PET-MAD-S 1.6 (machine-learned potential) predicts that PdSeS (#29) (remark: doubtful: it relaxed to a cell whose proportions differ from the given one's by over 8%) has a polycrystalline shear modulus in the Voigt-Reuss-Hill approximation of 19.21 GPa and an E_Hill of 47.66 GPa. LDA gives AlZnScO4 (#160) a polycrystalline shear modulus in the Voigt-Reuss-Hill approximation of 73.20 GPa, an E_Hill of 195.8 GPa, a stiffness matrix element C11 of 305.0 GPa, a stiffness matrix element C12 of 152.3 GPa and a stiffness matrix element C13 of 141.8 GPa. SevenNet-l3i5 (machine-learned potential) predicts that CuIrBeLi (#216) has a polycrystalline shear modulus in the Voigt-Reuss-Hill approximation of 57.27 GPa, an E_Hill of 156.4 GPa, a stiffness matrix element C11 of 234.7 GPa, a stiffness matrix element C12 of 172.7 GPa, a stiffness matrix element C44 of 86.31 GPa and a Poisson's ratio (Hill) of 0.365. PET-OMAD-S (machine-learned potential) predicts that Y2Sc3InN6 (Cm) has a polycrystalline shear modulus in the Voigt-Reuss-Hill approximation of 116.4 GPa, an E_Hill of 286.4 GPa, a Poisson's ratio (Hill) of 0.230, a speed of sound (longitudinal, polycrystalline) of 7.646 km/s, a transverse acoustic velocity vT in polycrystalline form of 4.527 km/s and a Debye temperature from elastic constants of 644.0 K. PET-OMAD-S (machine-learned potential) gives YInGaAlN4 (Cm) a polycrystalline shear modulus in the Voigt-Reuss-Hill approximation of 45.81 GPa, an E_Hill of 123.9 GPa, a largest normal-mode wavenumber at the simulation cell's Brillouin-zone center of 715.2 cm-1, an excess enthalpy over a mechanical mixture of Cm In2GaAlN4 and Cm Y2GaAlN4 of 7.469 meV per atom, a Poisson's ratio (Hill) of 0.353 and a speed of sound (longitudinal, polycrystalline) of 6.109 km/s. PET-OMAD-S (machine-learned potential) gives PdKCsBr4 (#47) a polycrystalline shear modulus in the Voigt-Reuss-Hill approximation of 5.93 GPa, an E_Hill of 14.99 GPa, a largest normal-mode wavenumber at the simulation cell's Brillouin-zone center of 254.7 cm-1 and an excess enthalpy over a mechanical mixture of P4/mmm K2PdBr4 and P4/mmm Cs2PdBr4 of 3.888 meV per atom. r2SCAN predicts that BiFeV (#216) has a polycrystalline shear modulus in the Voigt-Reuss-Hill approximation of 34.35 GPa, an E_Hill of 95.88 GPa, a stiffness matrix element C11 of 268.3 GPa, a stiffness matrix element C12 of 95.39 GPa, a stiffness matrix element C44 of 16.41 GPa and a Poisson's ratio (Hill) of 0.396. PBE predicts that Al4ScYN6 (#8) has a polycrystalline shear modulus in the Voigt-Reuss-Hill approximation of 78.45 GPa, an E_Hill of 203.6 GPa and a Poisson's ratio (Hill) of 0.298. PET-OMAD-S+D3(BJ) (machine-learned potential) predicts that MoW2S5Te (#8) has a polycrystalline shear modulus in the Voigt-Reuss-Hill approximation of 49.87 GPa, an E_Hill of 122.5 GPa and a Poisson's ratio (Hill) of 0.229. SevenNet-0+D3(BJ) (machine-learned potential) gives Al2InPAs2 (#8) a polycrystalline shear modulus in the Voigt-Reuss-Hill approximation of 28.44 GPa and an E_Hill of 75.57 GPa. MACE-MPA-0 (machine-learned potential) predicts that Ti2GeSiO8 (C2) has a polycrystalline shear modulus in the Voigt-Reuss-Hill approximation of 10.17 GPa, an E_Hill of 25.50 GPa, a largest normal-mode wavenumber at the simulation cell's Brillouin-zone center of 1008 cm-1, a Poisson's ratio (Hill) of 0.253, a speed of sound (longitudinal, polycrystalline) of 3.708 km/s and a transverse acoustic velocity vT in polycrystalline form of 2.131 km/s. Stillinger-Weber (force field) gives Zn3Cd3Se3TeS2 (#8) a polycrystalline shear modulus in the Voigt-Reuss-Hill approximation of 33.14 GPa, an E_Hill of 85.12 GPa, a largest normal-mode wavenumber at the simulation cell's Brillouin-zone center of 418.6 cm-1 and an excess enthalpy over a mechanical mixture of R3m CdZnSeTe and R3m CdZnSeS of -1.441 meV per atom. PET-OMAD-S (machine-learned potential) predicts that Sn3SiGe4 (#215) has a polycrystalline shear modulus in the Voigt-Reuss-Hill approximation of 24.69 GPa, an E_Hill of 64.34 GPa, an excess enthalpy over a mechanical mixture of F-43m SiGe and F-43m SnGe of 24.33 meV per atom, a Poisson's ratio (Hill) of 0.303, an empirically predicted hardness HV of 3.728 GPa and a speed of sound (longitudinal, polycrystalline) of 4.066 km/s. Stillinger-Weber (force field) predicts that HgCd2S2Te (#156) has a polycrystalline shear modulus in the Voigt-Reuss-Hill approximation of 26.06 GPa, an E_Hill of 67.19 GPa, a stiffness matrix element C11 of 85.50 GPa, a stiffness matrix element C12 of 32.85 GPa, a stiffness matrix element C13 of 35.49 GPa and a stiffness matrix element C33 of 101.0 GPa. PET-OMat-S (machine-learned potential) gives PtIrGeSi (#11) a polycrystalline shear modulus in the Voigt-Reuss-Hill approximation of 80.38 GPa and an E_Hill of 209.4 GPa. SevenNet-0+D3(BJ) (machine-learned potential) predicts that SnPtS2Se2 (C2/m) has a polycrystalline shear modulus in the Voigt-Reuss-Hill approximation of 12.39 GPa and an E_Hill of 33.20 GPa. SevenNet-0 (machine-learned potential) predicts that Ta4LiNa3O12 (#155) has a polycrystalline shear modulus in the Voigt-Reuss-Hill approximation of 66.70 GPa, an E_Hill of 170.9 GPa, a largest normal-mode wavenumber at the simulation cell's Brillouin-zone center of 913.2 cm-1, an excess enthalpy over a mechanical mixture of R-3c LiTaO3 and R-3c NaTaO3 of 11.66 meV per atom, a Poisson's ratio (Hill) of 0.281 and a speed of sound (longitudinal, polycrystalline) of 5.638 km/s. PBEsol predicts that GaIn2AlAs2Sb2 (#25) (remark: doubtful) has a polycrystalline shear modulus in the Voigt-Reuss-Hill approximation of 27.14 GPa, an E_Hill of 69.67 GPa, a Poisson's ratio (Hill) of 0.284, an empirically predicted hardness HV of 4.098 GPa, a speed of sound (longitudinal, polycrystalline) of 4.138 km/s and a transverse acoustic velocity vT in polycrystalline form of 2.274 km/s. PET-OMat-S (machine-learned potential) predicts that Th3YP8 (#6) has a polycrystalline shear modulus in the Voigt-Reuss-Hill approximation of 56.20 GPa, an E_Hill of 140.5 GPa, a largest normal-mode wavenumber at the simulation cell's Brillouin-zone center of 338.0 cm-1, a Poisson's ratio (Hill) of 0.250, a speed of sound (longitudinal, polycrystalline) of 4.995 km/s and a transverse acoustic velocity vT in polycrystalline form of 2.882 km/s. PET-OMAD-S (machine-learned potential) gives V3Nb2TaN6 (#38) a polycrystalline shear modulus in the Voigt-Reuss-Hill approximation of 181.8 GPa, an E_Hill of 455.8 GPa, a largest normal-mode wavenumber at the simulation cell's Brillouin-zone center of 724.6 cm-1, an excess enthalpy over a mechanical mixture of P-62m TaNb5N6 and P-62m TaV5N6 of 25.79 meV per atom, a Poisson's ratio (Hill) of 0.254 and a speed of sound (longitudinal, polycrystalline) of 7.889 km/s. SevenNet-0 (machine-learned potential) predicts that MoW2Si6 (#12) has a polycrystalline shear modulus in the Voigt-Reuss-Hill approximation of 61.65 GPa, an E_Hill of 168.8 GPa, a Poisson's ratio (Hill) of 0.369, a speed of sound (longitudinal, polycrystalline) of 5.902 km/s, a transverse acoustic velocity vT in polycrystalline form of 2.689 km/s and a Debye temperature from elastic constants of 377.3 K. PET-MAD-S 1.6 (machine-learned potential) predicts that WTiTe8 (#89) has a polycrystalline shear modulus in the Voigt-Reuss-Hill approximation of 16.73 GPa, an E_Hill of 41.81 GPa, a stiffness matrix element C11 of 69.11 GPa, a stiffness matrix element C12 of 11.10 GPa, a stiffness matrix element C13 of 1.81 GPa and a stiffness matrix element C33 of 82.88 GPa. Experimentally, AgBr (Fm-3m) has a shear modulus of 8.7 GPa (isotropic-solid value), a Young's modulus of 25.3 GPa, a C11 of 56.1 GPa (NaCl type, single crystal, 300 K), a C12 of 32.8 GPa (cubic, single crystal, 298 K), a C44 of 7.24 GPa (NaCl type, single crystal, 300 K) and a Poisson's ratio of 0.401 (isotropic-solid value). GFN1-xTB (tight binding) predicts that rock-salt AgBr (#225) has a polycrystalline shear modulus in the Voigt-Reuss-Hill approximation of 10.84 GPa, an E_Hill of 30.51 GPa, a stiffness matrix element C11 of 85.37 GPa, a stiffness matrix element C12 of 39.50 GPa, a stiffness matrix element C44 of 6.22 GPa and a Poisson's ratio (Hill) of 0.407. MACE-MPA-0 (machine-learned potential) gives Y3LiS3Se2 (#189) a polycrystalline shear modulus in the Voigt-Reuss-Hill approximation of 4.99 GPa, an E_Hill of 14.36 GPa, a stiffness matrix element C11 of 53.15 GPa, a stiffness matrix element C12 of 46.17 GPa, a stiffness matrix element C13 of 24.19 GPa and a stiffness matrix element C33 of 54.57 GPa.